We ran SCAN0 on Cd4SSe2Te (I-42m) and found that its calculated minimum direct energy gap is 2.298 eV.
We ran r2SCAN on ScPd6Sn2 (P-62m) and found that its density of states N(E) averaged over approximately EF ± 0.2 eV is 0.270 states/eV per atom, its GH is 42.23 GPa, its Young's modulus (Voigt–Reuss–Hill average) is 115.0 GPa, its stiffness matrix element C11 is 224.0 GPa, its stiffness matrix element C12 is 126.3 GPa and its stiffness matrix element C13 is 110.4 GPa.